Calculated properties

- Cd3Hg2S2Te3 [Cm]: Stillinger-Weber (force field) lowest optical phonon at the zone centre (negative if imaginary) 42.36 cm⁻¹
- Ga2SeS [R3m], sheet, 3 layers: rev-vdW-DF2 hole mass (harmonic mean over directions) 3.071 m_e